Ge/Mo(100) (single adatom) by GGA-PBEsol (remark: not checked against measurements) => adatom binding energy relative to the free atom (negative = bound) -6.461 eV